Compound; Space group; Method; Bulk modulus B [GPa]
Sc4PdGa12; Im-3m; r²SCAN; 94
Sc4Co3Ga; P4/mmm, No. 123; r²SCAN; 95